Simulation summary

According to DFT (PBEsol), rhombohedral Hg2Zn3S4Se (R3m) has a Voigt–Reuss–Hill shear modulus of 23.07 GPa, a Hill Young's modulus E_H of 61.93 GPa, a second-order elastic constant C11 of 91.21 GPa, a second-order elastic constant C12 of 48.08 GPa, a second-order elastic constant C13 of 47.14 GPa and a second-order elastic constant C33 of 128.7 GPa.